Computed values

LuZnGe in P63/mmc, on the lattice of LaZnGe | DFT-PBEsol | density of states within about 0.2 eV of the Fermi energy: 0.434 states/eV per atom | shear modulus (VRH average): 30.67 GPa | VRH Young's modulus: 72.75 GPa | c<sub>11</sub>: 110.6 GPa | c<sub>12</sub>: 42.59 GPa | c<sub>13</sub>: -0.25 GPa
orthorhombic ordered HfGe<sub>0.75</sub>Sn<sub>0.25</sub> in No. 35 | DFT (r2SCAN) | density of states within about 0.2 eV of the Fermi energy: 0.560 states/eV per atom
hexagonal PbPd<sub>2</sub> in No. 194, +1% biaxial strain parallel to (0001) | DFT-PBEsol (remark: doubtful: the average over energy may be far from the value at the Fermi level itself, and can even change the other way) | density of states within about 0.2 eV of the Fermi energy: 0.487 states/eV per atom
hexagonal AuCaSb in No. 186, +1.6% biaxial strain parallel to (10-10) | hybrid DFT (HSE06) | density of states within about 0.2 eV of the Fermi energy: 0.026 states/eV per atom
In in I4/mmm, +3% uniaxial strain along [001] | PBEsol+D3 | density of states within about 0.2 eV of the Fermi energy: 0.404 states/eV per atom | mean magnitude of the group velocity on the Fermi surface: 16.24 10⁵ m/s
AuCuIn2Pb4 in P3m1 | BEEF-vdW (remark: doubtful) | density of states within about 0.2 eV of the Fermi energy: 0.481 states/eV per atom
Cr3Si-type triniobium aluminide | WC | density of states within about 0.2 eV of the Fermi energy: 1.555 states/eV per atom
trigonal Pt<sub>2</sub>Co<sub>4</sub>Fe<sub>2</sub>Mn in No. 156 | DFT-PBEsol | density of states within about 0.2 eV of the Fermi energy: 1.286 states/eV per atom | spin polarization around the Fermi energy: -35.95 % | largest on-site spin moment: 2.732 μ_B